First-principles data

crystal  method  remark  reaction energy relative to isolated adsorbed species, without coadsorbate interactions [eV]
surface step SiClN(CH3)2(ads) → N(CH3)2(ads) + SiCl(ads) on CsCl-structured RuSi(110) with mixed Ru/Si termination  RPBE//rev-vdW-DF2  not checked against measurements  0.92
CH3NH2* → CH3* + NH2* on Si-terminated IrSi(011) (lattice parameters b < a < c)  r²SCAN+rVV10//rev-vdW-DF2  not checked against measurements  -0.77